rhombohedral Cs2Co2O5 [No. 148] / r²SCAN / density 3.74 g/cm³ / cohesive energy 4.11 eV/atom
monoclinic LaSBr (lanthanum sulfide bromide) [No. 14] / r²SCAN / shear modulus 18 GPa / Young's modulus 47 GPa
orthorhombic ReOs [No. 51] / PBE / bulk modulus 386 GPa
monoclinic Ba2TiReO6 [No. 11] / r²SCAN+U / net moment 0.1 μB per atom
CsMnP [P4/nmm] / r²SCAN / density 3.22 g/cm³ / energy above competing phases -99 meV/atom / cohesive energy 3.09 eV/atom / states at Fermi level 0.47 per eV per atom
tetragonal FeIrO4 [No. 109] / r²SCAN+U / energy of formation -1.2 eV per atom
tetragonal ReGa2Ge [No. 136] / PBE / density 8.79 g/cm³ / energy above competing phases -6 meV/atom / cohesive energy 4.28 eV/atom
trigonal PbCdOF2 [No. 156] / r²SCAN / calculated band gap 1.6 eV